Computed values

HfSiO4 layer on the (001) surface of silicon, mean line of the regular Si atoms inside the Si in a stack by PBEsol on HSE06 geometries (remark: one small model of the interface; the frozen core made Si's shifts 12% too large in test molecules) -> spread (standard deviation) of initial-state 2p core-level shifts among silicon atoms 0.08 eV
H-WSTe/MoSe2 van der Waals bilayer with AbA CbC stacking (Janus monolayer on top, ordered S-W-Te upward), site letters run upward, cations lowercase and anions uppercase, layers constrained to equal in-plane lattice constants by DFT-LDA (remark: not checked against measurements) -> relative energy with respect to AbA BaB stacking 17.74 meV per unit cell, van der Waals gap (distance between facing atomic planes) 2.979 angstrom, dipole potential step (upper vacuum relative to lower vacuum) 1309.6 mV, ω_shear (rigid layers) 15.1 cm⁻¹, out-of-plane rigid-layer mode frequency 25.0 cm⁻¹
a-SiO2 with a surface OH coverage of 4.1 per nm², reaction O-H* + Hf(OtBu)4 → O-Hf(OtBu)3* + tBuOH (Hf(OtBu)4 = tetrakis(tert-butoxo)hafnium) at a full inhibitor layer of acetic acid (bound by AcOH + OH* → C2H3O2* + H2O; 3.4 per nm²), 1.45 nm² periodic slab, gas held at 10 Pa by transition-state theory on rev-vdW-DF2//r2SCAN+rVV10 (remark: not checked against measurements; an unconfirmed saddle; one patch of a glass that a learned potential made; the slab has a lower form; with estimated vibrations) -> Arrhenius activation energy of the reaction from the adsorbed state at 250 °C 0.81 eV, log10 of the rate constant from the adsorbed state in s⁻¹ at 250 °C 5.3, log10 of the reactive sticking coefficient at 250 °C -9.3
Si(OEt)4 adsorbed on bare anatase TiO2(101), molecularly adsorbed at 0.52 per nm² by rev-vdW-DF2//r2SCAN+rVV10 (remark: not checked against measurements; at best metastable, as a reacted form is lower in r2SCAN+rVV10) -> adsorption energy, defined as E(adsorbate/surface) − E(surface) − E(free adsorbate) -1.44 eV
gas-phase dissociation RuCpH⁻ → RuH⁻ + Cp by ωB97M-V//ωB97X-D3(BJ) (remark: not checked against measurements; a ground state's spin is unsure; spin-contaminated) -> dissociation energy at 0 K 3.64 eV
monolayer h-BN, reaction HfCl4 → HfCl3* + Cl* (dissociative adsorption), 1.35 nm² surface cell by r2SCAN+rVV10 -> ΔE_ZPE for reactant adsorption before reaction 0.00 eV, zero-point correction to the reaction energy (from the separated reactants to the product) -0.01 eV
gas-phase reaction Co(iPr-amd)2 → Co(iPr-amd)(CH3) + CH3CH(CH3)NC(CH3)NCHCH3, iPr-amd: N,N'-diisopropylacetamidinate by PBE0-D3(BJ) -> ν‡ (magnitude of the imaginary frequency) 322 cm⁻¹, length of the breaking C-C bond at the TS 2.127 angstrom, length of the breaking Co-N bond in the transition state 2.413 angstrom, cobalt-carbon distance in the activated complex (bond being formed) 2.105 angstrom
gaseous SiCl2(OSiMe3), name: dichloro(trimethylsiloxo)silicon by B2GP-PLYP-D3(BJ)//ωB97X-D3(BJ) (remark: not checked against measurements) -> vertical ionisation energy (VIE) 8.60 eV, adiabatic ionisation energy 6.93 eV, vertical electron affinity EA_v 1.33 eV, adiabatic electron affinity E_ea 2.46 eV, first VDE of the corresponding monoanion 3.47 eV
RuCpEt(CO)2 adsorbed on bare β-Mo2N(001), molecularly adsorbed at 0.69 per nm² by r2SCAN+rVV10 (remark: partly dissociated, with a bond stretched by over 18%; the surface is metastable, as it has a lower form) -> maximum change in C–C bond length upon adsorption 0.065 angstrom
isolated system of one neutral hydrogen atom and one neutral copper atom, most stable electronic state found, E = 0 for the dissociated atoms by scalar-relativistic CCSD(T) (remark: not checked against measurements) -> interaction energy ΔE_int at 0.6 Å 29.92 eV, interaction energy ΔE_int at 0.7 Å 16.01 eV, interaction energy ΔE_int at 0.8 Å 8.111 eV, interaction energy ΔE_int at 0.9 Å 3.405 eV, interaction energy ΔE_int at 1 Å 0.566 eV, interaction energy ΔE_int at 1.1 Å -1.124 eV
a-In–Ga–Zn–O with cation ratio In:Ga:Zn = 3:1:1, O atom (neighbours In at 2.11 Å (which has 5 O), In at 2.14 Å (4 O), In at 2.18 Å (6 O); 3.23 Å from the defect) at an O vacancy (charge +1; the missing O was bonded to 4 In; nearest metals In at 1.9 Å, In at 2.1 Å, In at 2.3 Å, In at 2.8 Å and Zn at 3.8 Å) by r2SCAN meta-GGA (remark: not checked against measurements; a learned potential made the glass; the structure isn't a minimum in HSE06; this form is never the stable one in HSE06) -> A_iso(¹⁷O) -55.5 MHz, ¹⁷O hyperfine principal value (smallest in magnitude) -40.0 MHz, ¹⁷O hyperfine principal value (intermediate in magnitude) -40.3 MHz, principal ¹⁷O hyperfine coupling constant of largest magnitude -86.3 MHz
gas-phase proton-transfer reaction TaF5 + HCl → TaClF4 + HF by ωB97M-V//ωB97X-D3(BJ) (remark: this method missed its lab check on transition metals' reaction enthalpies) -> ΔH_r(T = 298 K) 33.7 kJ/mol, ΔG_rxn (100 °C, 1 bar) 31.6 kJ/mol, ΔG_rxn (200 °C, 1 bar) 31.1 kJ/mol, ΔG_rxn (300 °C, 1 bar) 30.6 kJ/mol, ΔG_rxn (400 °C, 1 bar) 30.0 kJ/mol
P on Ti's site in amorphous TiN, mean over sites by r2SCAN meta-GGA (remark: not checked against measurements; a learned potential made the glass; some hops differ from the host atom's; only 2 sites gave a value; sites were chosen for an easy hop of the host's atom) -> dopant–vacancy pair binding energy, adjacent Ti vacancy, positive if attractive 0.50 eV, activation energy of the vacancy hop relative to that of Ti itself (difference in barriers minus vacancy binding) -0.15 eV
beta-silicon nitride, interstitial Ta atom, charge +3, spin 1, about S6 symmetry, nucleus: Si with 4 N at 1.73 to 1.75 Å, 5.77 Å from the atom with the most spin, mean of 6 alike by PBEsol on HSE06 geometries -> Voronoi spin population of the atom 0.001 electrons
pyridine-loss channel leading to HfCl4⁻ in gas-phase DEA to HfCl4·py, py: pyridine by ωB97M-V//ωB97X-D3(BJ) (remark: not checked against measurements) -> thermochemical onset at 0 K -0.15 eV
SiCl3I* → SiCl3* + I* on the Si-terminated TaSi2(10-12) surface by harmonic transition-state theory on r2SCAN+rVV10//rev-vdW-DF2 (remark: the same calculation in rev-vdW-DF2 missed its lab check on barriers; the surface itself rearranges) -> log10 of the reverse reaction rate per site in s⁻¹ at unit coverages and 300 °C -2.7
Co(0001) carrying one adatom, reaction Co* + 4 CO(g) → Co(CO)4(g) at the added Co atom (originally bonded to 3 Co), surface unit cell of 1.31 nm² by RPBE//r2SCAN+rVV10 (remark: not checked against measurements) -> total reaction energy per atom removed -2.96 eV
CH3CH(a) → CH3C(a) + H(a) on the Rh(111) facet by RPBE//rev-vdW-DF2 (remark: not checked against measurements) -> reaction energy with each species adsorbed separately -0.74 eV
amorphous In-Ga-O with In:Ga = 1:2, O atom (bonded to 2 In and 1 Ga; 2.70 Å from the defect) at an O vacancy holding two H (charge +2; as one H on metal and a hydroxyl; the missing O was bonded to 1 In and 2 Ga; nearest metals Ga at 1.8 Å, In at 2.1 Å, Ga at 2.2 Å, In at 3.3 Å and Ga at 3.6 Å) by HSE06 on r2SCAN geometries (remark: such values missed their lab check; a learned potential made the glass; the structure isn't a minimum in HSE06) -> ¹⁷O quadrupole coupling C_Q (eQV_zz/h) 5.02 MHz
gas-phase dissociative ionization e⁻ + NiH(dmap) → NiH⁺ + dmap + 2 e⁻, dmap: 1-dimethylamino-2-propoxo by B2GP-PLYP-D3(BJ)//ωB97X-D3(BJ) (remark: not checked against measurements) -> thermochemical onset at 0 K 12.37 eV
aqueous-phase transformation of octahedral [Mg(OH)(H2O)5]⁺ (S = 0) into trigonal bipyramidal [Mg(OH)(H2O)4]⁺ (S = 0), water in the balanced reaction taken as liquid by LC-ωPBE-D3(BJ)/SMD//B3LYP-D4 with no outer waters (remark: not checked against measurements) -> ΔG⦵ at 25 °C 6.6 kJ/mol
baddeleyite (zirconia), Zr-site Tc, minimum-energy configuration at every charge state by HSE06 hybrid DFT (remark: the supercell may bias an open shell's anisotropy; not checked against measurements) -> linear strain dependence of the formation energy under in-plane biaxial tension on (001), defect charge +1, Fermi level pinned at the valence band edge 130 meV/%, ∂E_form/∂ε for [100] uniaxial loading with free lateral relaxation, tensile strain positive, charge +1, Fermi energy at the VBM 59 meV/%
gas-phase oxidative addition of SiH2Cl2 to PtCl2(CO)2 to form Pt(SiH2Cl)Cl3(CO)2 by r2SCAN-D4//ωB97X-D3(BJ) (remark: the same calculation in ωB97M-V missed its lab check on activation energies; part of the path wasn't followed, so the barrier may be higher) -> ΔH‡(298 K) relative to separated reactants on the singlet surface 176.2 kJ/mol
4H-SiC substrate with its polar faces covered by nitrided SiO2, interstitial H (charge +1; 1.6 Å into the amorphous SiO2 from the interface at the Si face (0001) of 4H-SiC; nearest its centre are H at 0.0 Å, C at 1.1 Å and H at 1.8 Å) in a stack by PBEsol on HSE06 geometries (remark: atoms' shifts narrowly missed their lab check; one small model of the interface) -> defect-induced Si 2p BE shift in the initial-state approximation (one atom, 3.3 Å from the defect center) 0.29 eV, defect-induced initial-state C 1s binding-energy shift averaged over 2 atoms 3.5 Å from the defect center (lower-valued of 2 site types at that distance) 0.20 eV, defect-induced C 1s XPS binding energy shift in the initial-state approximation for the one atom of the higher-valued of 2 types located 3.5 Å from the center of the defect 1.50 eV, initial-state ΔBE(O 1s) due to the defect (single atom, lower ΔBE of 2 site types 3.5 Å from defect center) 0.20 eV, defect-induced O 1s XPS binding energy shift in the initial-state approximation for the one atom of the higher-valued of 2 types located 3.5 Å from the center of the defect 0.26 eV, defect-induced initial-state O 1s binding-energy shift averaged over 2 atoms 3.6 Å from the defect center 0.32 eV
Al(CH3)2Cl* → Al(CH3)Cl* + CH3* on acac-precovered, Al-terminated θ-CuAl2(001) (2.2 acac/nm²), 1.83 nm² cell, acac: acetylacetonate by RPBE//rev-vdW-DF2 (remark: the surface itself rearranges; the layer has a lower arrangement that the search missed; the reactant is unbound in this method, so this means little) -> barrier height from the adsorbed reactant to the transition state 1.17 eV
amorphous In-Zn-O with In:Zn = 1:1, O atom (neighbours Zn at 1.96 Å (which has 4 O), In at 2.02 Å (5 O), In at 2.14 Å (6 O)), quenched, defect-free, sample ID 1 by HSE06 ΔSCF on r2SCAN geometries (remark: not checked against measurements; a learned potential made the glass) -> XPS chemical shift ΔE_b of the O 1s level relative to its mean in the defect-free film -0.33 eV
the Σ3 (552)/(112)[1-10] asymmetric tilt grain boundary in bcc W by RPBE (remark: the same calculation in r2SCAN missed its lab check) -> grain boundary energy 2.151 J/m²
Re (rhenium) in P63/mmc, Ag at a substitutional site by r2SCAN meta-GGA (remark: not checked against measurements) -> heat of solution of Ag from bulk silver 1.80 eV
one Si atom on free-standing graphene with a divacancy by r2SCAN+rVV10 (remark: r2SCAN+rVV10 missed the one such barrier measured) -> ΔE from the free atom to the saddle point for through-sheet diffusion -2.59 eV
amorphous In-Ga-Zn oxide (In:Ga:Zn = 2:1:1), In atom (bonded to 6 O; 3.78 Å from the defect) at an O vacancy holding two H (charge 0; as two H on metals; the missing O was bonded to 1 In, 1 Ga and 1 Zn; nearest metals Zn at 1.5 Å, Ga at 2.0 Å, In at 2.2 Å, Ga at 2.8 Å and Zn at 3.7 Å) by HSE06 on r2SCAN geometries (remark: such values missed their lab check, which had only other elements; a learned potential made the glass) -> ¹¹⁵In C_Q 158 MHz
silicon-I, Fe at a substitutional site, spin magnetic moments of 3 and 4 μB in charge states +1 and 0, respectively by HSE06 hybrid DFT (remark: the spin is unsure; such values missed their lab check) -> Franck–Condon relaxation energy in charge state +1 after a vertical transition from charge state 0 0.07 eV, S_HR in charge state +1, from the geometry of charge state 0 3.5, effective phonon energy ħΩ in charge state +1, along the +1/0 configuration coordinate 19 meV, Franck–Condon relaxation energy in charge state 0 after a vertical transition from charge state +1 0.08 eV, S_HR in charge state 0, from the geometry of charge state +1 4.0, effective phonon energy ħΩ in charge state 0, along the +1/0 configuration coordinate 19 meV
the aqueous cleavage of the Si-O bond of Si(OSiH3)F2-OSiH3 (a cluster model of SiO2) by HF with H3PO4, 3 further explicit waters, etchant at 1 mol/L, its parts already together, associative path by ωB97M-V/SMD//B3LYP-D4 (remark: this method missed its lab check) -> ΔG‡ at 25 °C (maximum rise in G from the reactants or any prior minimum) 53.3 kJ/mol, log10 of the pseudo-first-order Eyring rate constant per bond in s⁻¹ at 25 °C and 1 mol/L preassociated etchant 3.5